Simulation summary

crystal  system  functional  remark  relative energy ΔE referenced to 0.75 perovskite SrTiO3 and 0.25 perovskite CaHfO3 [meV per formula unit]
perovskite SrTiO3 with 2 Ca for Sr and 2 Hf for Ti in 8 formula units  one quasi-random cell, stress-free  HSE06 on r2SCAN+rVV10 geometries  not checked against measurements; the perovskite cell's tilts and polarity may come from its cation order  98.5